Computed values

rev-vdW-DF2 gives atomic hydrogen adsorbed on the Si-terminated (101̄2) surface of TaSi₂ with 17.7 preadsorbed tantalum atoms per nm² (cell cross-section 1.53 nm^2) (remark: the layer has a lower arrangement that the search missed) a nearest-neighbour H_ads–Ta_surf distance of 1.96 Å.